r2SCAN+rVV10 predicts that a 2-atom Bi cluster on bare GaAs(110) (lowest form found, unreacted with the surface) (remark: this method missed its lab check) has an Eb/n relative to isolated adatoms (positive = attractive) of 0.31 eV, a ΔE for detaching one adatom to infinite separation on the surface of 0.62 eV and an E_bind per atom, free-atom reference (positive = stable) of 2.08 eV.
RPBE predicts that Sb2 cluster adsorbed on clean ZrN(100) (lowest-energy isomer identified, without surface reaction) (remark: the same calculation in r2SCAN+rVV10 missed its lab check) has an Eb/n relative to isolated adatoms (positive = attractive) of -0.09 eV, a ΔE for detaching one adatom to infinite separation on the surface of -0.18 eV and an E_bind per atom, free-atom reference (positive = stable) of 2.48 eV.
RPBE gives a 3-atom Nb cluster on TiN(111), with a full layer of NH in the places of the next N (lowest form found, unreacted with the surface) (remark: the same calculation in r2SCAN+rVV10 missed its lab check; rests on an intact structure that is metastable against reacting with the surface; an idealized termination) an Eb/n relative to isolated adatoms (positive = attractive) of 0.26 eV, a ΔE for detaching one adatom to infinite separation on the surface of 0.49 eV, a formation energy per atom relative to the bulk metal of 1.90 eV and an E_bind per atom, free-atom reference (positive = stable) of 4.48 eV.
r2SCAN+rVV10 gives Fe cluster with 6 atoms on Ta(110) (lowest-energy isomer identified, without surface reaction) (remark: this method missed its lab check) an Eb/n relative to isolated adatoms (positive = attractive) of 0.22 eV, a ΔE for detaching one adatom to infinite separation on the surface of 0.31 eV, a formation energy per atom relative to the bulk metal of 0.30 eV, an E_bind per atom, free-atom reference (positive = stable) of 4.58 eV, a splitting energy into 4-atom + 2-atom adsorbed clusters of 0.43 eV and a splitting energy into 3-atom + 3-atom adsorbed clusters of 0.33 eV.
HSE06+D3(BJ)//r2SCAN+rVV10 predicts that a 2-atom Ti cluster on hydroxylated α-Al2O3(0001), with 15.3 bridging OH per nm² (lowest form found, including any reaction with the surface) (remark: the same calculation in r2SCAN+rVV10 missed its lab check; includes the adatoms' reaction with the surface's H; it reacts with the surface, and a lower structure may well be missing) has an Eb/n relative to isolated adatoms (positive = attractive) of -1.22 eV.
rev-vdW-DF2 gives Fe2 cluster adsorbed on clean GaN(10-10) (lowest-energy isomer identified, without surface reaction) (remark: the same calculation in r2SCAN+rVV10 missed its lab check; the intact adatom is only metastable) an Eb/n relative to isolated adatoms (positive = attractive) of 0.71 eV and a ΔE for detaching one adatom to infinite separation on the surface of 1.42 eV.
rev-vdW-DF2 gives a 2-atom Pt cluster on β-Si3N4(10-10) with 4.5 NH2 and 4.5 NH per nm² (lowest-energy isomer identified, without surface reaction) (remark: the same calculation in r2SCAN+rVV10 missed its lab check; an atom lies within the surface; may include a change of the surface itself; a lower flat form between the capping groups may have been missed) an Eb/n relative to isolated adatoms (positive = attractive) of 0.55 eV and a ΔE for detaching one adatom to infinite separation on the surface of 1.10 eV.
RPBE predicts that Au3 cluster adsorbed on clean RuAl(110) (lowest-energy isomer identified, without surface reaction) (remark: the same calculation in r2SCAN+rVV10 missed its lab check) has an Eb/n relative to isolated adatoms (positive = attractive) of 0.07 eV, a ΔE for detaching one adatom to infinite separation on the surface of 0.13 eV, a formation energy per atom relative to the bulk metal of -0.29 eV and an E_bind per atom, free-atom reference (positive = stable) of 2.75 eV.
rev-vdW-DF2 predicts that Mg_2 on unpassivated Si(100) p(2×2) (buckled-dimer reconstruction) (lowest-energy isomer identified, without surface reaction) (remark: the same calculation in r2SCAN+rVV10 missed its lab check; may include a change of the surface itself; a cluster fell apart in this method) has an Eb/n relative to isolated adatoms (positive = attractive) of -0.14 eV and a ΔE for detaching one adatom to infinite separation on the surface of -0.27 eV.
r2SCAN+rVV10 predicts that Pd_6 on W(110)-(2×1)-O (0.5 ML, threefold hollow sites) (lowest-energy isomer identified, without surface reaction) (remark: this method missed its lab check; a larger cell may hold a lower, longer shape; the flat form isn't level) has an Eb/n relative to isolated adatoms (positive = attractive) of -0.21 eV and an E_bind per atom, free-atom reference (positive = stable) of 4.01 eV.
r2SCAN+rVV10 predicts that Mn3 cluster adsorbed on clean MgO(100) (lowest-energy isomer identified, without surface reaction) (remark: this method missed its lab check) has an Eb/n relative to isolated adatoms (positive = attractive) of 0.52 eV, a ΔE for detaching one adatom to infinite separation on the surface of 0.87 eV and an E_bind per atom, free-atom reference (positive = stable) of 1.50 eV.
RPBE gives a 2-atom Sb cluster on Ru(0001) covered by a full monolayer of H in fcc hollow sites (lowest-energy isomer identified, without surface reaction) (remark: the same calculation in r2SCAN+rVV10 missed its lab check; includes the adatoms' reaction with the surface's H) an Eb/n relative to isolated adatoms (positive = attractive) of -0.04 eV and a ΔE for detaching one adatom to infinite separation on the surface of -0.07 eV.
RPBE gives Pd cluster with 6 atoms on Ir(111) (lowest-energy isomer identified, without surface reaction) (remark: the same calculation in r2SCAN+rVV10 missed its lab check; a larger cell may hold a lower, longer shape) an Eb/n relative to isolated adatoms (positive = attractive) of 0.18 eV, a ΔE for detaching one adatom to infinite separation on the surface of 0.31 eV, an E_bind per atom, free-atom reference (positive = stable) of 3.12 eV, a splitting energy into 4-atom + 2-atom adsorbed clusters of 0.49 eV and a splitting energy into 3-atom + 3-atom adsorbed clusters of 0.47 eV.
rev-vdW-DF2 gives a cluster of 3 tantalum atoms on a silanized, (101)-oriented α-cristobalite SiO2 substrate with 2.4 trimethylsilyloxy and 2.4 OH groups per square nanometre (lowest-energy isomer identified, without surface reaction) (remark: the same calculation in r2SCAN+rVV10 missed its lab check; an atom lies within the surface; rests on an intact structure that is metastable against reacting with the surface) an Eb/n relative to isolated adatoms (positive = attractive) of 3.41 eV, a formation energy per atom relative to the bulk metal of 4.18 eV and an E_bind per atom, free-atom reference (positive = stable) of 4.08 eV.
r2SCAN+rVV10 predicts that Bi cluster with 2 atoms on Pt(111) (lowest-energy isomer identified, without surface reaction) (remark: this method missed its lab check; the program warned about an electronic state) has an Eb/n relative to isolated adatoms (positive = attractive) of -0.22 eV, a ΔE for detaching one adatom to infinite separation on the surface of -0.44 eV and an E_bind per atom, free-atom reference (positive = stable) of 4.39 eV.
rev-vdW-DF2 predicts that Mn6 cluster adsorbed on monolayer MoTe2 (lowest-energy isomer identified, without surface reaction) (remark: the same calculation in r2SCAN+rVV10 missed its lab check; an atom lies within the surface; includes the cost of raising sunken adatoms to the surface; rests on an intact structure that is metastable against reacting with the surface; its magnetic state differs between methods) has an Eb/n relative to isolated adatoms (positive = attractive) of -0.98 eV.
PBEsol predicts that Pt5 cluster adsorbed on clean TiC(100) (lowest-energy isomer identified, without surface reaction) (remark: the same calculation in r2SCAN+rVV10 missed its lab check; a larger cell may hold a lower, longer shape) has an Eb/n relative to isolated adatoms (positive = attractive) of 0.74 eV, a ΔE for detaching one adatom to infinite separation on the surface of 1.39 eV, a formation energy per atom relative to the bulk metal of 0.54 eV and a splitting energy into 3-atom + 2-atom adsorbed clusters of 1.46 eV.
r2SCAN+rVV10 predicts that Sb4 cluster adsorbed on clean TaC(100) (lowest-energy isomer identified, without surface reaction) (remark: this method missed its lab check) has an Eb/n relative to isolated adatoms (positive = attractive) of -0.29 eV, a ΔE for detaching one adatom to infinite separation on the surface of -0.26 eV, an E_bind per atom, free-atom reference (positive = stable) of 3.08 eV and a splitting energy into 2-atom + 2-atom adsorbed clusters of 1.03 eV.
r2SCAN+rVV10 predicts that Mg_2 cluster on the clean Ta-terminated θ-TaN(0001) surface (lowest-energy isomer identified, without surface reaction) (remark: this method missed its lab check; the program warned about an electronic state; the slab's magnetism may be an artefact) has an Eb/n relative to isolated adatoms (positive = attractive) of -0.12 eV, a ΔE for detaching one adatom to infinite separation on the surface of -0.23 eV, a formation energy per atom relative to the bulk metal of -0.71 eV and an E_bind per atom, free-atom reference (positive = stable) of 2.52 eV.
HSE06+D3(BJ)//r2SCAN+rVV10 predicts that Ir_6 cluster on the clean m-ZrO2(-111) surface (lowest-energy isomer identified, without surface reaction) (remark: the same calculation in r2SCAN+rVV10 missed its lab check; rests on an intact structure that is metastable against reacting with the surface; the program warned about an electronic state) has an Eb/n relative to isolated adatoms (positive = attractive) of 1.91 eV and a splitting energy into 4-atom + 2-atom adsorbed clusters of 2.44 eV.
PBEsol predicts that a 3-atom Mg cluster on bare Ge(100), with buckled dimers (p(2×2)) (lowest form found, unreacted with the surface) (remark: the same calculation in r2SCAN+rVV10 missed its lab check; may include a change of the surface itself; a much lower form may have been missed; the heaped form may be barely stable, or a saddle; the flat form isn't level) has an Eb/n relative to isolated adatoms (positive = attractive) of 0.07 eV, a ΔE for detaching one adatom to infinite separation on the surface of 0.17 eV, a formation energy per atom relative to the bulk metal of -0.14 eV and an E_bind per atom, free-atom reference (positive = stable) of 1.85 eV.
r2SCAN+rVV10 predicts that Zn_6 on clean rutile TiO2(110) (lowest-energy isomer identified, without surface reaction) (remark: this method missed its lab check; depends on the slab's thickness; the flat form isn't level) has an Eb/n relative to isolated adatoms (positive = attractive) of 0.69 eV, a ΔE for detaching one adatom to infinite separation on the surface of 0.94 eV, a formation energy per atom relative to the bulk metal of 0.60 eV, an E_bind per atom, free-atom reference (positive = stable) of 1.08 eV, a splitting energy into 4-atom + 2-atom adsorbed clusters of 0.27 eV and a splitting energy into 3-atom + 3-atom adsorbed clusters of -0.16 eV.
r2SCAN+rVV10 gives Pd4 cluster adsorbed on clean RuO2(110) (lowest-energy isomer identified, without surface reaction) (remark: this method missed its lab check; the slab's magnetism may be an artefact) an Eb/n relative to isolated adatoms (positive = attractive) of 0.70 eV, a ΔE for detaching one adatom to infinite separation on the surface of 1.16 eV, an E_bind per atom, free-atom reference (positive = stable) of 3.31 eV and a splitting energy into 2-atom + 2-atom adsorbed clusters of 1.60 eV.
rev-vdW-DF2 gives Bi6 cluster adsorbed on monolayer WS2 (lowest-energy isomer identified, without surface reaction) (remark: the same calculation in r2SCAN+rVV10 missed its lab check) an Eb/n relative to isolated adatoms (positive = attractive) of 2.04 eV, a ΔE for detaching one adatom to infinite separation on the surface of 2.46 eV, an E_bind per atom, free-atom reference (positive = stable) of 2.37 eV, a splitting energy into 4-atom + 2-atom adsorbed clusters of 1.23 eV and a splitting energy into 3-atom + 3-atom adsorbed clusters of 2.37 eV.
RPBE predicts that Mn cluster with 2 atoms on Ti(0001) (lowest-energy isomer identified, without surface reaction) (remark: the same calculation in r2SCAN+rVV10 missed its lab check; the slab's magnetism may be an artefact; its magnetic state differs between methods) has an Eb/n relative to isolated adatoms (positive = attractive) of 0.10 eV, a ΔE for detaching one adatom to infinite separation on the surface of 0.19 eV and an E_bind per atom, free-atom reference (positive = stable) of 2.89 eV.
RPBE gives a 2-atom Sn cluster on Rh(111) (lowest form found, unreacted with the surface) (remark: the same calculation in r2SCAN+rVV10 missed its lab check) an Eb/n relative to isolated adatoms (positive = attractive) of 0.04 eV, a ΔE for detaching one adatom to infinite separation on the surface of 0.08 eV and an E_bind per atom, free-atom reference (positive = stable) of 4.11 eV.
HSE06+D3(BJ)//r2SCAN+rVV10 gives a 2-atom Ru cluster on hydroxylated monoclinic HfO2(-111), with 2.3 terminal OH and 2.3 bridging OH per nm² (lowest-energy isomer identified, without surface reaction) (remark: the same calculation in r2SCAN+rVV10 missed its lab check; the intact adatom is only metastable; rests on an intact structure that is metastable against reacting with the surface) an Eb/n relative to isolated adatoms (positive = attractive) of 0.15 eV and a ΔE for detaching one adatom to infinite separation on the surface of 0.30 eV.
r2SCAN+rVV10 gives W_5 cluster on the clean m-WO3(001) surface (lowest-energy isomer identified, without surface reaction) (remark: this method missed its lab check; may include a change of the surface itself; an atom lies within the surface; includes the cost of raising sunken adatoms to the surface; rests on an intact structure that is metastable against reacting with the surface) an Eb/n relative to isolated adatoms (positive = attractive) of -0.41 eV and a ΔE for detaching one adatom to infinite separation on the surface of -0.04 eV.
r2SCAN+rVV10 gives W5 cluster adsorbed on clean IrO2(110) (lowest-energy isomer identified, without surface reaction) (remark: this method missed its lab check; may include a change of the surface itself; rests on an intact structure that is metastable against reacting with the surface; the thin slab distorts) an Eb/n relative to isolated adatoms (positive = attractive) of 0.37 eV.
rev-vdW-DF2 predicts that Au3 cluster adsorbed on monolayer MoSe2 (lowest-energy isomer identified, without surface reaction) (remark: the same calculation in r2SCAN+rVV10 missed its lab check) has an Eb/n relative to isolated adatoms (positive = attractive) of 0.92 eV, a ΔE for detaching one adatom to infinite separation on the surface of 1.02 eV, a formation energy per atom relative to the bulk metal of 1.51 eV and an E_bind per atom, free-atom reference (positive = stable) of 1.86 eV.
HSE06+D3(BJ)//r2SCAN+rVV10 predicts that a cluster of 6 palladium atoms on an octahedrally coordinated (1T) PtSe2 monolayer (lowest-energy isomer identified, without surface reaction) (remark: the same calculation in r2SCAN+rVV10 missed its lab check; rests on an intact structure that is metastable against reacting with the surface) has an Eb/n relative to isolated adatoms (positive = attractive) of 0.32 eV, an E_bind per atom, free-atom reference (positive = stable) of 2.64 eV and a splitting energy into 4-atom + 2-atom adsorbed clusters of 0.76 eV.
PBEsol predicts that Mn cluster with 3 atoms on Al(111) (lowest-energy isomer identified, without surface reaction) (remark: the same calculation in r2SCAN+rVV10 missed its lab check) has an Eb/n relative to isolated adatoms (positive = attractive) of 0.66 eV and an E_bind per atom, free-atom reference (positive = stable) of 3.17 eV.